First-principles data

LAK ΔSCF on r2SCAN geometries predicts that a Zn atom (with a share of the trapped electrons; neighbours O at 1.97 and 2.07 Å; H at 1.93 Å; nearest metal In at 2.64 Å; 1.93 Å from the defect) at an O vacancy holding one H (charge -1; as H on metal; the missing O was bonded to 1 Ga and 2 Zn; nearest metals Ga at 1.8 Å, Zn at 2.1 Å, Zn at 2.6 Å, In at 2.9 Å and Ga at 3.1 Å) in a-InGaZnO4 (low density, 5.53 g/cc) (remark: not checked against measurements; a learned potential made the glass; the structure isn't a minimum in HSE06; it may ionize in a larger cell; metals trap two of the electrons, and in HSE06 such forms are almost never as stable as charge +1; includes a lasting rearrangement of the glass; without the cell's charged background, about 0.2 eV higher per unit of positive charge) has a zinc 2p core-level binding energy minus its mean value in the film without defects of 0.11 eV.